Computed values

[r2SCAN] barium lanthanum oxide BaLa2O4 in Fd-3m, (111)-oriented surface (remark: perhaps lowered by a distortion): surface formation energy = 0.87 J/m^2
[r2SCAN+U] lithium aluminum chromium oxide LiAlCr4O8 in F-43m, (110)-oriented surface: surface formation energy = 1.80 J/m^2
[r2SCAN] nickel platinum sulfide NiPtS2 in I4122, (102)-oriented surface, spin-restricted: surface formation energy = 0.94 J/m^2
[r2SCAN] (011)-oriented Cs5SiBiAs2 surface in Pnma: surface formation energy = 0.21 J/m^2
[r2SCAN] (112)-oriented Ag3PS4 surface in I-42m: surface formation energy = 0.33 J/m^2
[r2SCAN] YTiTaO6 in P-3, (10-12) surface: surface formation energy = 0.90 J/m^2
[r2SCAN+rVV10] (121)-oriented AgCuHgGeTe4 surface in I-4: surface formation energy = 0.46 J/m^2
[r2SCAN+rVV10] In4Bi3 intermetallic in P21/m, (10-3)-oriented surface: surface formation energy = 0.54 J/m^2
[r2SCAN] (2-1-16)-oriented dolomite-type MgSn(BO3)2 surface: surface formation energy = 1.27 J/m^2
[r2SCAN+rVV10] CsRbCd2MnTe4 in Ima2, (211) surface: surface formation energy = 0.39 J/m^2
[r2SCAN+rVV10] stibnite Sb2S3 in Pnma, (101) surface: surface formation energy = 0.29 J/m^2
[r2SCAN] ZrNb6 intermetallic in R-3, (10-11)-oriented surface: surface formation energy = 2.20 J/m^2
[r2SCAN] hafnium oxide Hf8O15 in P1, (100)-oriented surface: surface formation energy = 1.26 J/m^2
[r2SCAN+rVV10] Au2Cd3 intermetallic in P-3m1, (01-11)-oriented surface: surface formation energy = 0.87 J/m^2
[r2SCAN+rVV10] titanium copper gallium antimonide Ti10CuGa2Sb5 in Cm, (101)-oriented surface: surface formation energy = 1.70 J/m^2
[r2SCAN] TlBaLaSc2Se2S4 in Cc, (22-1) surface: surface formation energy = 0.51 J/m^2
[r2SCAN+rVV10] (010)-oriented OF2 surface in Aea2: surface formation energy = 0.10 J/m^2
[r2SCAN] Pd3CuZn5 in P-31m, (10-10) surface, another cut: surface formation energy = 1.28 J/m^2
[PBEsol] TiO in P-62m, (11-21) surface: surface formation energy = 2.08 J/m^2
[r2SCAN] Y7Ta3O18 in P-1, (010) surface (remark: may be polar): surface formation energy = 1.53 J/m^2
[r2SCAN] titanium tantalum oxide Ti4Ta5O in Immm, (001)-oriented surface: surface formation energy = 2.18 J/m^2
[r2SCAN] HgAl2SiSb4 in I-4, (211) surface (remark: may be polar): surface formation energy = 0.60 J/m^2
[r2SCAN] Ca2Mg2Cu6Zn9 in R-3m, (0001) surface: surface formation energy = 1.06 J/m^2
[r2SCAN+rVV10] NF3 in R3c, (11-23) surface: surface formation energy = 0.07 J/m^2
[r2SCAN] Zn10PbSn intermetallic in I41/amd, (100)-oriented surface: surface formation energy = 0.52 J/m^2
[r2SCAN] Cs6CdGeSb4 in P21/m, (001) surface: surface formation energy = 0.15 J/m^2
[r2SCAN+rVV10] (110)-oriented Cd7In6Si4As16 surface in I-43m: surface formation energy = 0.62 J/m^2
[r2SCAN] Cs2Ag in P21/m, (10-2) surface: surface formation energy = 0.09 J/m^2
[r2SCAN] RhCu3Be4 intermetallic in Im-3m, (211)-oriented surface: surface formation energy = 2.17 J/m^2
[r2SCAN+U] CoCr(BO3)2 in P2/c, (101) surface: surface formation energy = 1.52 J/m^2
[r2SCAN+rVV10] ThCu5Sn in Pnma, (100) surface: surface formation energy = 1.74 J/m^2
[r2SCAN+rVV10] rubidium oxide Rb4O in I4/mmm, (101)-oriented surface: surface formation energy = 0.14 J/m^2